Simulation summary

r2SCAN gives Zr3Zn intermetallic (I4/mmm) a volume of 20.6 Å³ per atom.

r2SCAN predicts that rhodium cadmium silicide (Rh2CdSi) (P4/mmm) has a formation energy of -0.64 eV per atom.

r²SCAN+rVV10 gives ErAsTe (Pnma) a density of 8.41 g/cm³ and an energy above competing phases of -42 meV/atom.

evGW0 from r²SCAN predicts that sodium calcium iridium hydride (NaCaIrH6) (F-43m) has a least direct gap by evGW0 of 5.89 eV.